| Formula | Space group | Theory | Remark | Surface energy σ [J/m²] |
|---|---|---|---|---|
| Ba3O9Y4 (01-12) surface | #155 | r2SCAN+rVV10 | perhaps lowered by a distortion | 1.1 |